Calculated properties

1. ZrSiTe (space group P4/nmm), sheet, 1 layer: r2SCAN+rVV10 (remark: doubtful) work function 4.9 eV
2. (001) beta-molybdenum monoboride surface, 7.7 Å film: LDA work function 4.4 eV